monoclinic zirconia [P21/c, monoclinic], pair made of a substitutional Nb impurity at the Zr site and a missing O atom, charge -1, spin 1, on the O site with 4 Zr at a mean 2.21 Å, about C1 symmetry, nucleus: O with 3 Zr at 2.05 to 2.15 Å, 3.58 Å from the atom with the most spin
functional: r2SCAN on HSE06 geometries
remark: in a test radical the isotropic part was over 25% off the all-electron value
isotropic part of the ¹⁷O hyperfine tensor: -3.81 MHz
A_dip(¹⁷O) (A∥ = A_iso + 2A_dip): -1.54 MHz